Simulation summary

orthorhombic CdP$_2$, under biaxial strain of +2.4% in the (001) plane, other dimensions fixed / PET-OMat-S (machine-learned potential) / lowest zone-center optical phonon frequency (negative if imaginary): 56.76 1/cm
trigonal MgSr$_2$S$_3$ (space group P-3m1), with the lattice vectors of Ca$_2$MgS$_3$ / M06-2X / calculated minimum direct energy gap: 6.212 eV
In₂GaAlP₃As (space group Cm), in the unit cell of In₂GaAlP₃Sb / PBE0 / calculated minimum direct energy gap: 2.001 eV
cubic RhRuTi$_2$ (space group Fm-3m) / DFT (LDA) (remark: doubtful: it includes the strain energy of another functional's geometry) / E$_{form}$: -0.73 eV atom⁻¹
thortveitite-type Y$_2$Si$_2$O$_7$, biaxially strained by -0.75% in the (100) plane / DFT-PBEsol / calculated band gap: 4.83 eV
tetragonal ZnCoMn$_2$ (space group P4mm), biaxially strained by -1.5% in the (100) plane / mBEEF / average DOS within approximately ±0.2 eV of the Fermi level: 0.835 states/eV per atom / ⟨v$_F$⟩: 2.468 10⁵ m/s / DOS spin polarization near E$_F$: -55.81 % / largest local magnetic moment (spin contribution): 3.903 μB
tetragonal RuTaHf$_2$ (space group P4/mmm) / DFT-PBEsol / E$_{form}$: -0.30 eV atom⁻¹
trigonal GaInSeTe (space group P3m1), biaxially strained by -1.5% in the (0001) plane / r2SCAN+D3(BJ) / strain energy: 3.798 meV/atom / mean biaxial stress (tension positive): -1.387 GPa
tetragonal Bi$_2$O$_2$Se (space group I4/mmm), biaxially strained by +1.5% in the (110) plane / DFT-r2SCAN (remark: without LO-TO splitting) / highest phonon wavenumber at q = 0 (without LO–TO splitting): 443 1/cm
Ru2Co (space group P63/mmc) / DFT-r2SCAN (remark: doubtful; without LO-TO splitting) / highest phonon wavenumber at q = 0 (without LO–TO splitting): 295 1/cm
monoclinic ZrO2 (space group P21/c) / DFT-r2SCAN / shortest distance between zirconium and a neighbouring atom: 2.054 Å
MnPdNi4 (space group F-43m) / DFT-r2SCAN (remark: doubtful) / cell volume per atom: 12.0 Å³/atom
orthorhombic LiNaCs$_2$TeSe (space group I2$_1$2$_1$2$_1$) / PET-OMat-S (machine-learned potential) / transverse acoustic velocity v$_T$ in polycrystalline form: 1.426 km/s / Debye characteristic temperature from elastic data: 143.1 K
tetragonal AuAgK$_2$H$_6$ (space group I4/mmm) / DFT-PBEsol / c$_{33}$: 38.31 GPa / c$_{44}$: 17.71 GPa / highest Γ-point phonon frequency of the simulation cell: 1720 1/cm / formation energy referenced to the I4/mmm phases of KAuH$_3$ and KAgH$_3$: -23.74 meV/atom / Voigt-Reuss-Hill Poisson ratio ν$_{VRH}$: 0.199 / polycrystalline longitudinal elastic wave velocity v$_l$: 2.987 km/s
rhombohedral AlIn$_4$As$_3$Sb$_2$ (space group R3m), biaxially strained by +0.75% in the (0001) plane / TM / average DOS within approximately ±0.2 eV of the Fermi level: 0.037 states/eV per atom
orthorhombic SnPtS (space group Pca2$_1$) / DFT-r2SCAN / lowest zone-center optical phonon frequency (negative if imaginary): 88.10 1/cm / mean κ$_{lat}$ (T = 300 K): 12.70 W/mK / mean κ$_{lat}$ of the monoisotopic crystal at room temperature: 13.17 W/mK